Computed values

Hf3Nb3Pd4Al6 in Amm2, orthorhombic | rev-vdW-DF2 (remark: doubtful: it includes the strain energy of another functional's geometry) | enthalpy of mixing ΔH_mix from the P-62m end members Hf3Pd2Al3 and Nb3Pd2Al3 10.55 meV per atom